Simulation summary

| Formula | Space group | Case | Method | Remark | Result |
|---|---|---|---|---|---|
| Fe2Ge | I4/mmm | (101) surface, 11.3 Å film | DFT-r2SCAN | - | net spin moment 1.8 μB per atom |
| MoSi2-type Al$_{2}$Os (001) | - | 12.4 Å thick film | WC | doubtful: it includes the strain energy of another functional's geometry | surface energy σ 2.1 J/m2 |